Calculated properties

Compound  Case  Functional  Remark  Al-Al bond length (min) [Å]  Largest bonded Al–Al distance [Å]  d(Al–Si_ads) [Å]
adsorbate-free Al (111) facet  surface Al atom (bonded to 8 Al, and to Si of the adsorbate; level with the adsorbate-free surface's top heavy atom) beside the adsorbed product of the step SiMe3* → SiMe2* + Me* (earlier: SiMe3(NMe2) dissociates at its bond to NMe2), coverage 0.91 per nm²  r2SCAN+rVV10  the product may have lower forms  2.79  2.89  2.63